Calculated properties

| Crystal | Method | Remark | Result |
|---|---|---|---|
| Ca₃PN(110) covered by Al(110) | r2SCAN+rVV10 with HSE06 band edges | this method failed a lab check: a barrier's change between two metals on one substrate | Schottky barrier height for electrons 0.509 eV; Schottky barrier height for holes 1.11 eV |
| Pb(111) on SrO-ended SrTiO3(001) (cubic perovskite structure) | r2SCAN+rVV10 with HSE06 band edges | - | Schottky barrier height for electrons 1.10 eV |
| SrGa₄O₇(110) covered by Al(100) | r2SCAN+rVV10 with HSE06 band edges | this method failed a lab check: a barrier's change between two metals on one substrate | Schottky barrier height for electrons 0.364 eV; Schottky barrier height for holes 4.01 eV |
| Cmcm ZrSi2(010) on R-3m LiCoO2(10-14) | r2SCAN+rVV10 with HSE06 band edges | this method failed a lab check: a barrier's change between two metals on one substrate | Schottky barrier height for electrons 1.48 eV; Schottky barrier height for holes 2.77 eV |